First-principles data

EAM (force field) run on Pd2ZrMg (space group Fm-3m) finished: incompressibility = 134 GPa
PBEsol run on MgSrO4 (space group C2) (remark: without LO-TO splitting) finished: highest-frequency Γ mode without LO–TO splitting = 867 cm⁻¹
HISS run on Al3PtRu2 (space group Cmmm) (remark: doubtful: the average over energy may be far from the value at the Fermi level itself, and can even change the other way) finished: density of states within about 0.2 eV of the Fermi energy = 0.164 states/eV per atom
rev-vdW-DF2 run on V2MgO2F8 (space group C2/m), under biaxial strain of +2% in the (001) plane finished: calculated energy band gap = 3.20 eV
HSE06 run on Ta3VIr2 (space group Fmm2), on the lattice of Ta3VCo2 finished: calculated energy band gap = 0.00 eV
SCAN+rVV10 run on Sc2Se2Te (space group Immm), under biaxial strain of +1% in the (001) plane finished: volume per atom = 27.1 A^3/atom
r²SCAN run on BiTi (space group Pm-3m) finished: theoretical density = 9.860 g/cm^3, average nearest-neighbor distance ⟨d_NN⟩ = 3.040 Å, a = 3.510 Å, mean distance d_avg of the 8 nearest atoms from the Ti site = 3.040 Å
rev-vdW-DF2 run on TiSOCl6 (space group P-1), -1% biaxial strain in the (001) plane finished: electron band mass = 2.57 m_0
LDA (VWN) run on GaV3C (space group Pm-3m), lattice fixed to that of Ti3GaC finished: net magnetization = 0.22 μB per atom
MACE-MPA-0 (machine-learned potential) run on Al3Ir2Mn (space group P4/mmm), under biaxial strain of -3.6% in the (110) plane finished: strain energy = 47.09 meV atom⁻¹, average of the two in-plane principal stresses (tension taken as positive) = -17.97 GPa
PBEsol run on SnIn3Au3Co (space group Pmm2), (010)-layered antiferromagnetic order finished: calculated energy band gap = 0.00 eV
r²SCAN run on PbSn3Pd8 (space group Pm), under uniaxial strain of -3% in the [100] direction finished: a = 5.582 Å, b = 4.419 Å, c = 8.294 Å, theoretical density = 11.48 g/cm^3, average nearest-neighbor distance ⟨d_NN⟩ = 2.709 Å, d_min(Pd–first shell) = 2.677 Å
r²SCAN run on AlGa2InAs4 (space group Pm), under uniaxial strain of -0.75% in the [100] direction finished: maximum distance from Ga to its first-shell neighbors = 2.504 Å
PET-OMAD-S (machine-learned potential) run on AlSnIr2Zr2 (space group P-6m2) finished: ΔH_f = -0.70 eV/atom
HSE06 run on V2CSb (space group P63/mmc), +4.5% biaxial strain in the (0001) plane, other dimensions held finished: density of states within about 0.2 eV of the Fermi energy = 0.522 states/eV per atom, strain energy = 61.14 meV atom⁻¹, average of the two in-plane principal stresses (tension taken as positive) = 14.82 GPa
PBEsol run on AlIn2As3 (space group Cmcm) finished: volume per atom = 21.2 A^3/atom
rMGGAC run on Cr3NbHf2N6 (space group P3m1), at 7.5 GPa finished: net magnetization = 0.61 μB per atom
MEAM (force field) run on Co5FeNi6 (space group Immm) finished: volume per atom = 11.2 A^3/atom
HSEsol run on C5H12N2S (space group P21/c) finished: calculated energy band gap = 5.02 eV
rMGGAC run on KIBr2 (space group R-3m) finished: calculated energy band gap = 2.76 eV
HISS run on Gd4PtHg2Ga (space group Pmmm) finished: volume per atom = 24.6 A^3/atom
MACE-MPA-0 (machine-learned potential) run on Mn6HgTe7 (space group I-4m2) finished: elastic constant C44 = 16.62 GPa, ν_VRH = 0.357, v_L (polycrystal) = 3.310 km s⁻¹, transverse sound velocity v_t of the polycrystalline aggregate = 1.559 km s⁻¹, Debye temperature (elastic) = 161.9 K
r²SCAN run on Zn2SbTi3O8 (space group R-3m) finished: incompressibility = 157 GPa
r²SCAN run on GaAuPdBa (space group R3m), lattice fixed to that of BaPdCuGa finished: calculated energy band gap = 0.00 eV